Computed values

* α-cristobalite SiO2(101) with 4.9 F per nm², then modified (added HF: 3.7 per nm²), recoil ejection of OSiF2(OH) from the surface, kick along the outward normal to the group OSiF2(OH) as a whole, which has 1 O-Si bond to the surface and whose O lies 2.60 Å below the highest atom, 1.63 nm² cell at 0 K, one trajectory after a recoil of 12.48 eV: r2SCAN molecular dynamics perpendicular kinetic energy E_⊥ of OSiF₂(OH) at 152.47 fs 0.84 eV, perpendicular kinetic energy E_⊥ of OSiF₂(OH) at 195.97 fs 0.57 eV, perpendicular kinetic energy E_⊥ of OSiF₂(OH) at 248.18 fs 0.39 eV